rhombohedral LiAg3Sc4S8 [R-3m]; r²SCAN; calculated band gap 1.43 eV
KAgS [Cmcm]; r2SCANh; calculated band gap 3.05 eV
orthorhombic gallium selenide [Pnnm]; HSE06; calculated band gap 1.73 eV [expt.: GaSe (layered): band gap 2.05 eV]
rhombohedral ScSnS2 [R-3m]; r2SCAN+rVV10; calculated band gap 0.00 eV
TeSe [P3221]; DD-r2SCANH with spin-orbit coupling; calculated band gap 0.90 eV [expt.: Se0.5Te0.5 (alloy, P3121): optical gap 0.75 eV (approximate, nominal composition, optical absorption)]
pyrochlore neodymium zirconate; r²SCAN (remark: 4f levels left out); calculated band gap 4.10 eV
cubic silicon carbide [Pa-3]; r2SCANh; calculated band gap 2.21 eV [expt.: SiC (6H, P63mc): band gap 2.9 eV (300 K, indirect)]
chalcopyrite BeGeP2; an optimally tuned hybrid with spin-orbit coupling; calculated band gap 1.63 eV